Calculated properties

Calculations on HfFeZn₂Ag₂ (Imm2) (m/n superlattice, m = 1, n = 1) with SevenNet-0 (machine-learned potential) yield a volume of 16.8 Å³/atom.